ordered Mg0.4Zn0.6O (Imm2); LDA; mean electron mass 0.23 m_e
BBiS4Sr (C2/m); PBEsol (remark: doubtful); mean electron mass 0.41 m_e
silver gold iodide AgAuI2 (P63/mmc); PBEsol; mean electron mass 0.23 m_e
scandium lithium oxide ScLiO2 (R-3m); LDA; mean electron mass 0.59 m_e
cesium dititanate (Cs2Ti2O5) (C2/m); r2SCAN-L (remark: doubtful); mean electron mass 3.96 m_e
calcium magnesium tungsten oxide CaMg2WO6 (R3); HSE06 (remark: doubtful); mean electron mass 2.70 m_e
K2SnBrI3 (Immm); PBEsol; mean electron mass 0.12 m_e
ordered Sn0.25Si0.75S2 (P-4); r2SCAN; mean electron mass 0.89 m_e
F6GaSb (R-3); r2SCAN (remark: doubtful); mean electron mass 0.71 m_e
tin titanium oxide Sn2TiO4 (P-3m1); BEEF-vdW; mean electron mass 1.93 m_e
B2O3PbS3Zr (P1); PBEsol; mean electron mass 1.06 m_e
lithium zinc aluminum selenide LiZn2AlSe4 (I-4); OFR2; mean electron mass 0.18 m_e
BrClH2O2Rb4 (Pm); PBEsol; mean electron mass 0.40 m_e
Al2CdGeN4 (I-42m); HSE06; mean electron mass 0.26 m_e
ordered AlP0.2Sb0.8 (Imm2); r2SCAN; mean electron mass 0.41 m_e
silver tin bromide AgSnBr3 (P1); PBEsol (remark: doubtful); mean electron mass 0.47 m_e